| compound | space group | case | theory | remark | ²⁹Si A-tensor principal component of least magnitude [MHz] | ²⁹Si principal hyperfine coupling constant (intermediate in magnitude) [MHz] | largest-magnitude principal value of the ²⁹Si hyperfine tensor [MHz] |
|---|---|---|---|---|---|---|---|
| diamond cubic silicon | - | point defect Be_Si, charge -1, spin 1/2, about Cs symmetry, nucleus: Si with 4 Si at 2.36 to 2.38 Å, 5.78 Å from the atom with the most spin, mean of 2 alike | HSE06 | probably depends on the cell's size; the isotropic part lacks core polarization | -6.62 | -6.97 | -22.3 |
| 4H-silicon carbide | P63mc, no. 186 | vanadium-on-Si substitution adjacent to a C-site vacancy, 4H polytype, charge +2, spin 1/2, on the hexagonal site of C and the quasi-cubic site of Si, about Cs symmetry, nucleus: Si with 4 C at 1.88 to 1.90 Å, 3.23 Å from the atom with the most spin, mean of 2 alike | HSE06 | the isotropic part lacks core polarization | -10.5 | -11.2 | -13.5 |
| alpha-quartz silica | - | point defect Tc_Si, charge -1, spin 2, about C2 symmetry, nucleus: Si with 4 O at 1.58 to 1.63 Å, 3.19 Å from the atom with the most spin, mean of 2 alike | HSE06 | the isotropic part lacks core polarization | -4.93 | -5.32 | -7.17 |